Si dangling bond (backed by three O) with As in place of the Si near the interface of SiO2 on Si(001), 3.1 Å into the amorphous SiO2 from interface 1 / HISS (remark: one site in one model; shallow levels aren't counted) / stable charge state throughout the Si band gap 0.00 e